Computed values

| Compound | Space group | System | Theory | Result | measured |
|---|---|---|---|---|---|
| Sr2CrTaO6 | P4/mbm | spins ferromagnetic | PBEsol+SOC | largest spin moment on one atom 2.606 μB; largest orbital moment on one atom, in size 0.049 μB | - |
| Fe5Pt4Ni4 | I4/m | - | DFT (PBEsol) | volume 12.4 Å³ per atom | - |
| ZnO2 | I41/amd | - | r2SCAN meta-GGA | volume 11.7 Å³ per atom | - |
| BaKO6Ta2 | Fm-3m | - | vdW-DF3-opt1 | volume 13.1 Å³ per atom | - |
| As2Ge4K4PSb | Cm | - | HSE06 hybrid DFT | computed smallest direct gap 0.883 eV | - |
| Xe | Fm-3m | - | rVV10 | computed smallest direct gap 5.739 eV | Xe (fcc, Fm-3m): band gap 9.3 eV |
| Li2ZnSn | F-43m | - | sX-LDA | computed band gap 0.00 eV | - |
| CuNi2Ti3 | P-3m1 | - | MVS | density of states within about 0.2 eV of the Fermi level 1.254 states/eV per atom | - |